DFT results

formula, symmetry, functional, volume [Å³/atom]
Cd2Fe, Cmcm, SevenNet-0 (machine-learned potential), 18.0
In3ScZn2O8, R-3m, SG4, 12.5